Computed values

1. La2NiPdSi4 [Amm2]: r2SCAN meta-GGA R at λ = 450 nm 45 %, R at λ = 550 nm 47 %, R at λ = 633 nm 51 %, R at λ = 650 nm 51 %
2. SmRuSi [P4/nmm, tetragonal]: r2SCAN meta-GGA R at λ = 450 nm 46 %, R at λ = 550 nm 46 %, R at λ = 633 nm 40 %, R at λ = 650 nm 42 %
3. LaRu2GeC [Cmcm]: r2SCAN meta-GGA R at λ = 450 nm 47 %, R at λ = 550 nm 45 %, R at λ = 633 nm 49 %, R at λ = 650 nm 50 %
4. BaGa2Si2 [Pnma, orthorhombic]: r2SCAN meta-GGA R at λ = 450 nm 57 %, R at λ = 550 nm 56 %, R at λ = 633 nm 51 %, R at λ = 650 nm 50 %